Computed values

- HfV$_9$O$_{25}$ (P$\bar{1}$, no. 2): r2SCAN+U (remark: the magnetic order is undecided) net magnetic moment 0.03 μB/atom
- Nb$_2$Si$_3$As (Cmcm, no. 63): r²SCAN net magnetic moment 0.00 μB/atom
- Ba$_2$HgO$_3$ (Imm2, no. 44): r²SCAN net magnetic moment 0.00 μB/atom
- Cs$_{16}$TlAg$_8$Bi$_7$Cl$_{48}$ (Fm$\bar{3}$m, no. 225): HSEsol net magnetic moment 0.00 μB/atom
- Li29Zn2O(CN2)15(NH2) (Cm): r²SCAN net magnetic moment 0.00 μB/atom
- Ni$_{21}$Ga$_7$B (R$\bar{3}$, no. 148): r²SCAN net magnetic moment 0.14 μB/atom
- Na14Hg (P42/mnm): r²SCAN net magnetic moment 0.00 μB/atom
- Y2CoMnO6 (Cm): HSE06 net magnetic moment 0.00 μB/atom
- CeY$_{11}$Co$_{35}$GaB$_{24}$ (Cm, no. 8): r²SCAN (remark: the magnetic order is undecided) net magnetic moment 0.05 μB/atom
- NiSO$_4$ (Cmcm, no. 63): r2SCAN+U net magnetic moment 0.00 μB/atom
- Pm$_8$Al$_3$N$_6$ (P2/m, no. 10): r²SCAN (remark: 4f moments left out) net magnetic moment 0.00 μB/atom
- RhAl (P213): r²SCAN net magnetic moment 0.00 μB/atom
- CsW6N9 (P-62m): r²SCAN net magnetic moment 0.00 μB/atom
- BiIrSe (Pmn2$_1$, no. 31): r2SCAN+rVV10 net magnetic moment 0.00 μB/atom
- HfCd (P4/mmm, no. 123): r²SCAN net magnetic moment 0.00 μB/atom
- Heusler Ru$_2$HfAl: r²SCAN net magnetic moment 0.00 μB/atom